## chlorine substituting for oxygen in amorphous InGaZnO4 with a low density of 5.24 g/cm³, O site with d(O–Ga) = 1.82 Å and d(O–In) = 2.15, 2.19 Å in the defect-free cell, εF at CBM, μ = ½E(Cl2) and ½E(O2)
DD-PBE0 results
remark: a learned potential made the glass; not checked against measurements; one site in one model; includes a lasting rearrangement of the glass
E_f (q = -1): 1.93 eV

## CH2CHC on the (321) surface of molybdenum
RPBE//rev-vdW-DF2 results
remark: the same calculation in rev-vdW-DF2 missed its lab check
energy of formation from CH4(g) and H2(g): 2.59 eV

## Al(N(CH3)2)3Cl adsorbate on the (110) face of RhAl terminated by aluminum and rhodium
optB88-vdW//rev-vdW-DF2 results
remark: the same calculation in rev-vdW-DF2 missed its lab check
ΔE_form, energy zero set by solid Al and CH4, NH3, HCl and H2 gases: 0.68 eV

## Ir(acac)2 adsorbed on Si-terminated IrSi(011) (axes b < a < c), acac: acetylacetonate
RPBE//rev-vdW-DF2 results
remark: the same calculation in rev-vdW-DF2 missed its lab check
E_f (vs. Ir(s), CH4(g), H2O(g), H2(g)): 12.45 eV

## WO2(C2H4)Cl on the (110) surface of tungsten
RPBE//rev-vdW-DF2 results
remark: the same calculation in rev-vdW-DF2 missed its lab check; some starts fell apart, so it may be short-lived
ΔE_form, energy zero set by solid W and CH4, HCl, H2O and H2 gases: -0.69 eV

## interstitial O2 molecule in a-InGaZnO of composition In:Ga:Zn = 1:2:1, void-adjacent site, q = 0 geometry: triplet O2, no metal bond on one O, d(O–Zn) = 2.32 Å for the other, EF = E_CBM, referenced to gas-phase O2
HSE results
remark: a learned potential made the glass; not checked against measurements, and a related check on crystals missed; without dispersion; one site in one model
E_f (q = 0): 1.66 eV
E_f (q = -1): 0.64 eV
E_f (q = -2): 0.12 eV

## nitrogen incorporated in place of oxygen in an amorphous oxide of In, Ga and Zn in the atomic ratio 1:1:2, O site, pre-defect bonds 1.84/1.88 Å to Ga and 1.97 Å to Zn, EF = EC, vs. ½N2 and ½O2
HISS results
remark: a learned potential made the glass; not checked against measurements, and a related check on crystals missed; one site in one model; includes a lasting rearrangement of the glass
E_f (q = +1): 5.29 eV

## BN(ads) on NiSi(111) with Ni/Si termination
RPBE//rev-vdW-DF2 results
remark: the same calculation in rev-vdW-DF2 missed its lab check
formation energy referenced to gas-phase BH3, NH3 and H2: -0.56 eV

## interstitial O in amorphous In-Ga oxide (In:Ga = 3:1), at a site where it rests at charge 0 as a peroxide ion, with O bonded to In at 2.11 Å, In at 2.13 Å, and O bonded to In at 2.12 Å, Ga at 2.14 Å, Fermi level at the conduction band minimum, against ½O2
HISS results
remark: a learned potential made the glass; not checked against measurements, and a related check on crystals missed; one site in one model; includes a lasting rearrangement of the glass
E_f (q = 0): 0.95 eV

## self-trapped holes (a peroxide at charge +2) in amorphous In-Zn oxide (In:Zn = 5:1), on atoms within a few Å of an O site at the top of the valence band, originally bonded to Zn at 1.97 Å, Zn at 1.98 Å, In at 2.18 Å, Zn at 2.19 Å, In at 2.61 Å, Fermi level at the conduction band minimum, against the perfect film
HISS results
remark: a learned potential made the glass; not checked against measurements, and a related check on crystals missed; a single hole may be bound too weakly; one site in one model
E_f (q = +1): 2.00 eV

## Ti(NH2)Cl(ads) on TiN(100) with N/Ti termination
r2SCAN+rVV10//rev-vdW-DF2 results
remark: the same calculation in rev-vdW-DF2 missed its lab check
E_f (vs. Ti(s), HCl(g), NH3(g), H2(g)): -3.20 eV

## Rh(cyclo[C(CHCH3)CHCHCHCH]) adsorbed on Rh(111) precovered with 3.0 I per nm², in-plane cell area 1.01 nm²
r2SCAN+rVV10//rev-vdW-DF2 results
remark: the same calculation in rev-vdW-DF2 missed its lab check on clean surfaces; the slab's lower magnetic state isn't used
formation energy E_f with respect to solid rhodium and gaseous CH4 and H2: 7.05 eV
adsorption energy penalty vs. the clean surface (positive = weaker binding): 0.27 eV

## SiC adspecies on the Si termination of C54 TiSi2(111)
optB88-vdW//rev-vdW-DF2 results
remark: the same calculation in rev-vdW-DF2 missed its lab check
formation energy referenced to gas-phase CH4, SiH4 and H2: 1.12 eV

## CH2CHCHCH2O on the (10-15) surface of ruthenium
rev-vdW-DF2 results
remark: this method missed its lab check
formation energy referenced to gas-phase CH4, H2O and H2: 2.04 eV

## O_i in a-In-Ga-Zn-O (In:Ga:Zn = 2:1:3), at a site where it rests at charge 0 as a peroxide ion, with O bonded to In at 2.09 Å, In at 2.19 Å, and O bonded to In at 2.20 Å, Zn at 2.24 Å, Fermi level at the conduction band minimum, against ½O2
r²SCAN results
remark: a learned potential made the glass; not checked against measurements, and a related check on crystals missed; a single hole may be bound too weakly; one site in one model
E_f (q = -1): 0.03 eV

## adsorbed CH3CH2CH2CH2 on Al-terminated RuAl(100)
rev-vdW-DF2 results
remark: this method missed its lab check
energy of formation from CH4(g) and H2(g): 1.87 eV

## nitrogen incorporated in place of oxygen in an amorphous oxide of In, Ga and Zn in the atomic ratio 10:1:1, host O site with Zn/In/Ga/In neighbours originally at 1.97/2.13/2.15/2.21 Å, EF at CB minimum, w.r.t. ½N2 and ½O2
HSE06 (relaxed in HSE06) results
remark: a learned potential made the glass; not checked against measurements, and a related check on crystals missed; one site in one model
E_f (q = +1): 5.05 eV
E_f (q = 0): 4.63 eV
E_f (q = -1): 4.49 eV

## chlorine incorporated in place of oxygen in an amorphous oxide of In, Ga and Zn in the atomic ratio 1:3:6, at an O site originally bonded to In at 2.12 Å, Zn at 2.15 Å, In at 2.29 Å, In at 2.41 Å, Fermi level at the conduction band minimum, against ½Cl2 and ½O2
HSE results
remark: a learned potential made the glass; not checked against measurements; one site in one model
E_f (q = -1): 0.43 eV

## Al(iPr-amd)I adsorbed on Al/Co-terminated CoAl(110), iPr-amd: N,N'-diisopropylacetamidinate
RPBE//rev-vdW-DF2 results
remark: the same calculation in rev-vdW-DF2 missed its lab check; a bond is so stretched that an adsorbate may be little more than its pieces; some starts fell apart, so it may be short-lived
ΔE_form, energy zero set by solid Al and CH4, NH3, HI and H2 gases: 4.87 eV

## adsorbed CH on Si-terminated NiSi2(111)
rev-vdW-DF2 results
remark: this method missed its lab check
energy of formation from CH4(g) and H2(g): 1.87 eV

## nitrogen incorporated in place of oxygen in an amorphous oxide of In, Ga and Zn in the atomic ratio 2:1:1, O site originally coordinated by Zn (1.98 Å) and three In (2.07, 2.15, 2.28 Å), EF at the CBM, referenced to ½N2 and ½O2
r²SCAN results
remark: a learned potential made the glass; not checked against measurements, and a related check on crystals missed; a single hole may be bound too weakly; one site in one model
E_f (q = 0): 4.92 eV

## N on O's site in amorphous Ga-Zn oxide (Ga:Zn = 1:2), at an O site originally bonded to Ga at 1.86 Å, Ga at 1.87 Å, Zn at 2.00 Å, Fermi level at the conduction band minimum, against ½N2 and ½O2
HSE06 (relaxed in HSE06) results
remark: a learned potential made the glass; not checked against measurements, and a related check on crystals missed; one site in one model
E_f (q = +1): 5.64 eV
E_f (q = 0): 4.50 eV
E_f (q = -1): 3.22 eV

## interstitial hydrogen near the interface between SiO2 and Si(110), 0.1 Å into the Si from interface 2, bonded to 2 Si at charge +1, bonded to 1 Si at charge -1, Fermi level at the VBM of Si, against H2 molecules
r²SCAN results
remark: one site in one model; not checked against measurements
E_f (q = 0): 1.36 eV
E_f (q = -1): 1.71 eV

## Al(CH₃CH(CH₂)CH₃)3Cl* on Al-terminated Al₃Ti(110)
RPBE//rev-vdW-DF2 results
remark: the same calculation in rev-vdW-DF2 missed its lab check
E_f (vs. Al(s), CH4(g), HCl(g), H2(g)): 8.80 eV

## H_i near the a-Al2O3/a-InGaZn4O7 interface, in a-Al2O3 1.1 Å from interface 1, bound to 1 O at charge +1, to 1 Ga + 1 Zn at charge -1, Fermi energy at the a-InGaZn4O7 valence-band edge, against the isolated H2 molecule
HISS results
remark: one site in one model; its depth differs with its charge; not checked against measurements
E_f (q = -1): 4.70 eV

## O_i near the a-SiO2/a-InGaZnO4 interface, 2.9 Å into the amorphous InGaZnO4 from interface 2, bonded to 2 O + 1 Zn at charge +2, bonded to 1 In + 1 Si + 2 Zn at charge -2, Fermi level at the VBM of amorphous InGaZnO4, against O2 molecules
HSE results
remark: one site in one model; includes a wider rearrangement of the stack; not converged with the cell's size; an unsure charge correction; its depth differs with its charge; not checked against measurements
E_f (q = -2): 4.60 eV

## SiI2OC(CH3)(CHC(CH3)(O)) adsorbed on Ru/Si-terminated CsCl-type RuSi(110)
RPBE//rev-vdW-DF2 results
remark: the same calculation in rev-vdW-DF2 missed its lab check
E_form relative to CH4, H2O, SiH4, HI and H2 gases: 4.42 eV

## adsorbed SiH3SiH2 on Ir(111) with preadsorbed F at 11.6 atoms/nm², in-plane cell area 1.03 nm²
RPBE//rev-vdW-DF2 results
remark: the same calculation in rev-vdW-DF2 missed its lab check on clean surfaces; a bond is so stretched that an adsorbate may be little more than its pieces
energy of formation from SiH4(g) and H2(g): -1.83 eV

## SiHI2* on CoSi2(111) (Si-terminated) with 6.3 I per nm² pre-adsorbed, in-plane cell area 1.12 nm²
RPBE//rev-vdW-DF2 results
remark: the same calculation in rev-vdW-DF2 missed its lab check on clean surfaces
formation energy referenced to gas-phase HI, SiH4 and H2: -0.08 eV

## adsorbed Nb(CH2)(CH3) on Si-terminated NbSi2(10-12)
r2SCAN+rVV10//rev-vdW-DF2 results
remark: the same calculation in rev-vdW-DF2 missed its lab check
formation energy E_f with respect to solid niobium and gaseous CH4 and H2: 0.61 eV

## CH3CCHCCH2/θ-CuAl2(001) (Al termination, O precoverage 10.9 nm⁻²), in-plane cell area 1.46 nm²
RPBE//rev-vdW-DF2 results
remark: the same calculation in rev-vdW-DF2 missed its lab check on clean surfaces; the surface itself rearranges; the layer rearranges into a higher form than its reference, and a lower one may exist; the layer has a lower arrangement that the search missed; may include a further rebuilding of the surface
energy of formation from CH4(g) and H2(g): 6.78 eV
adsorption energy penalty vs. the clean surface (positive = weaker binding): 1.02 eV

## Mo(NH2)Br3 on Mo/N-terminated β-Mo2N(001)
r2SCAN+rVV10//rev-vdW-DF2 results
remark: the same calculation in rev-vdW-DF2 missed its lab check; may include the slab's own magnetism
E_f (vs. Mo(s), HBr(g), NH3(g), H2(g)): -7.06 eV